When atomic H adsorbed on Ru(0001) precovered with 5.9 I per nm² (1.02 nm² cell) is calculated with rev-vdW-DF2 (remark: this method missed its lab check on clean surfaces), the formation energy referenced to gas-phase H2 is -0.36 eV and the change in adsorption energy relative to the clean surface (positive = weaker binding) is 0.25 eV.